| crystal | space group | system | method | remark | result |
|---|---|---|---|---|---|
| Hg4BrCl5I2 | Fmm2 | - | r2SCAN+D3(BJ) | doubtful | hole effective mass (harmonic mean over directions) 0.897 mₑ |
| InBi | #216 | - | revTPSS | - | D(E) averaged from about 0.4 eV below to about 0.4 eV above E$_F$ 0.122 states/eV per atom |
| NaAg$_4$Br$_5$ | #139 | (001) plane strained biaxially by -0.8% | HSE06 hybrid DFT | - | unit-cell edge length a 4.110 Å; c-axis lattice parameter 29.50 Å; ρ 5.693 g/cm3; mean NN distance 2.906 Å; shortest Ag–neighbor distance in the first coordination shell 2.906 Å; distance from Ag to its farthest first-shell neighbor 2.956 Å |
| InAl2N3 | I-4m2 | +1% biaxial strain in the (001) plane | revPBE0 | - | theoretical E$_g$ 3.65 eV |
| KBrCl$_2$ | #194 | - | PET-MAD-S 1.6 (machine-learned potential) | - | cell volume per atom 40.1 Å³/atom |
| CaRhSn3 | I4mm | - | optB88-vdW | doubtful: it includes the strain energy of another functional's geometry | ΔH$_f$ -0.43 eV atom⁻¹ |
| SnWSSe$_3$ | #156 | - | rVV10 | - | lowest optical-branch frequency at the BZ center (negative for an imaginary mode) -28.48 cm-1 |
| Nb2SnS2Se4 | P3m1 | - | rVV10 | - | elastic constant C$_{33}$ 47.54 GPa; elastic constant C$_{44}$ 12.83 GPa; ν (Hill average) 0.253 |
| HfCoZn | #63 | +1.5% strain along the [100] axis, no transverse cell relaxation | HSE06 hybrid DFT | - | theoretical E$_g$ 0.00 eV |
| ordered InP$_{0.4}$Sb$_{0.6}$ | #119 | - | DFT (PBEsol) | - | ΔH$_f$ -0.08 eV atom⁻¹ |
| In$_2$Al$_3$As$_2$Sb$_3$ | #160 | - | mBEEF | doubtful: the gap is so narrow that the bands may be crossed or inverted | theoretical E$_g$ 0.03 eV |
| BaSrLuBiO$_6$ | #216 | - | HSE06 hybrid DFT | - | theoretical E$_g$ 3.72 eV |
| monoclinic Ba$_2$BiTaO$_6$ | - | (100) plane strained biaxially by +3%, remaining dimensions unchanged | DFT (PBEsol) | - | E(ε) − E(0) 26.70 meV/atom; half-trace of the in-plane stress tensor (compression negative) 8.472 GPa |
| NaIF$_2$ | #194 | - | DD-r2SCANH+SOC | - | theoretical E$_g$ 3.53 eV |
| chalcopyrite ZnSiN$_2$ | - | - | DFT (PBEsol) | - | hole effective mass (harmonic mean over directions) 1.184 mₑ; G$_H$ 120.3 GPa; modulus of elasticity (Hill average) 303.4 GPa; elastic constant C$_{11}$ 314.4 GPa; elastic constant C$_{12}$ 148.8 GPa |
| VCr$_2$Co$_6$Al$_3$ | #71 | - | DFT-LDA | - | magnetization M 0.67 μ_B/atom |
| Ti2GeSi3 | P4/mmm | - | PET-OMAD-S (machine-learned potential) | - | cell volume per atom 14.4 Å³/atom |
| ScMnAsO | #129 | (001) plane strained biaxially by +1% | HISS | - | D(E) averaged from about 0.2 eV below to about 0.2 eV above E$_F$ 0.133 states/eV per atom; spin polarization near E$_F$ 24.68 %; largest atomic spin magnetic moment 4.470 μ_B; E(ε) − E(0) 1.890 meV/atom; half-trace of the in-plane stress tensor (compression negative) 1.727 GPa |
| CdI2-type HfS$_2$ | - | +1.2% uniaxial strain parallel to [1$\bar{1}$00] | r2SCAN+D3(BJ) | - | E(ε) − E(0) 1.367 meV/atom; uniaxial tensile stress (negative in compression) 1.737 GPa |
| CaLaS$_2$ | #123 | - | DFT-LDA | - | lowest optical-branch frequency at the BZ center (negative for an imaginary mode) 111.0 cm-1 |
| Mg$_3$SnSe$_4$ | #123 | - | HSE06 hybrid DFT | - | lowest optical-branch frequency at the BZ center (negative for an imaginary mode) 51.16 cm-1 |
| TaPd | #129 | - | EAM (force field) | doubtful: it relaxed to a cell whose proportions differ from the given one's by over 8% | lowest optical-branch frequency at the BZ center (negative for an imaginary mode) 114.3 cm-1 |
| InSbO3 | R3m | - | HSE06 hybrid DFT | - | theoretical direct band gap 4.970 eV; hole effective mass (harmonic mean over directions) 1.936 mₑ |
| ordered Mg$_{0.75}$Zn$_{0.25}$O | #47 | under 8 GPa | DFT (PBEsol) | - | lowest optical-branch frequency at the BZ center (negative for an imaginary mode) 168.0 cm-1; direction-averaged lattice contribution to the thermal conductivity at 300 K 26.54 W m⁻¹ K⁻¹; Tr(κ$_L$)/3 at 300 K with zero isotopic mass variance 27.84 W m⁻¹ K⁻¹ |
| Zr$_2$Ti | #139 | - | DFT (PBEsol) | - | c-axis resistivity–mean free path product 6.476 10⁻¹⁶ Ω m² |
| GaVO$_4$ | #12 | - | WC | doubtful | conduction-band effective mass 1.57 mₑ |
| SrMgPdGe$_2$ | #119 | - | PET-OMat-S (machine-learned potential) | - | G$_H$ 36.30 GPa; modulus of elasticity (Hill average) 90.96 GPa; elastic constant C$_{11}$ 95.74 GPa; elastic constant C$_{12}$ 34.64 GPa; elastic constant C$_{13}$ 44.54 GPa; elastic constant C$_{33}$ 119.3 GPa |
| KGaGeSe$_2$S$_2$ | #5 | - | PET-OMAD-S+D3(BJ) (machine-learned potential) | - | polycrystalline transverse sound velocity 1.696 km/s; Debye temperature from elastic wave velocities 192.0 K |
| Mg2Cd4TeSSe4 | C2/m, No. 12 | - | r2SCAN meta-GGA | doubtful: the cell and its end members may not have kept one structure | alloy formation enthalpy from the Immm parent compounds MgCd$_2$SSe$_2$ and MgCd$_2$TeSe$_2$ 2.988 meV/atom |
| ordered AlAs$_{0.2}$Sb$_{0.8}$ | #160 | under 3 GPa | HSEsol | - | lowest optical-branch frequency at the BZ center (negative for an imaginary mode) 39.02 cm-1 |
| BeZnSe2 | P-4m2 | - | r2SCAN+D3(BJ) | doubtful: it includes the strain energy of another functional's geometry | total energy with respect to the Pmn21 structure 6.36 meV/atom |
| La$_2$SeO$_5$ | #39 | - | rev-vdW-DF2 | - | theoretical E$_g$ 3.50 eV |